Simulation summary

BaCoIO6 (P312) by r²SCAN → largest coupling of a longitudinal thickness vibration 0.4 %, largest longitudinal piezoelectric strain coefficient 3.3 pC/N, largest longitudinal piezoelectric stress coefficient 0.29 C/m², largest transverse coefficient e31,f of a clamped film 0.48 C/m², largest longitudinal piezoelectric voltage coefficient 35.9 mV m/N, largest harvesting figure e31,f²/ε 2.5 GPa
chalcopyrite LiInTe2 by r²SCAN → largest coupling of a longitudinal thickness vibration 0.1 %, largest longitudinal piezoelectric strain coefficient 1.6 pC/N, largest longitudinal piezoelectric stress coefficient 0.05 C/m², largest transverse coefficient e31,f of a clamped film 0.05 C/m², largest longitudinal piezoelectric voltage coefficient 19.4 mV m/N, largest harvesting figure e31,f²/ε 0.0 GPa
HF (Cmc2_1, orthorhombic) by r²SCAN → largest coupling of a longitudinal thickness vibration 27.1 %, largest longitudinal piezoelectric strain coefficient 16.2 pC/N, largest longitudinal piezoelectric stress coefficient 0.99 C/m², largest longitudinal piezoelectric voltage coefficient 280.0 mV m/N, hydrostatic piezoelectric coefficient 10.1 pC/N, largest piezoelectric shear coefficient 14.8 pC/N
K2PbO3 (Cmc2_1, orthorhombic) by r²SCAN → largest coupling of a longitudinal thickness vibration 3.6 %, largest longitudinal piezoelectric strain coefficient 16.4 pC/N, largest longitudinal piezoelectric stress coefficient 0.43 C/m², largest transverse coefficient e31,f of a clamped film 0.62 C/m², largest longitudinal piezoelectric voltage coefficient 197.5 mV m/N, largest harvesting figure e31,f²/ε 4.2 GPa